Computed values

At the harmonic transition-state theory on RPBE//rev-vdW-DF2 level, the reaction CH2C(O)CHCHC(CC)CC* + O* → CH2C(O)CHCC(CC)CC* + OH* on Ru(10-11) shows a log10 of the forward rate constant in s⁻¹ (200 °C, per site at unit coverages) of -8.5, a log10 of the forward rate constant in s⁻¹ (300 °C, per site at unit coverages) of -4.6, a log10 of the forward rate constant in s⁻¹ (400 °C, per site at unit coverages) of -1.9 and a log10 of the backward rate constant in s⁻¹ (300 °C, per site at unit coverages) of 2.0.